DFT results

Crystal; Space group; System; Functional; Atomic volume [Å³/atom]
Sc6CuAuIn4; I4/mmm; under biaxial strain of +3% in the (001) plane; HSE12s; 21.7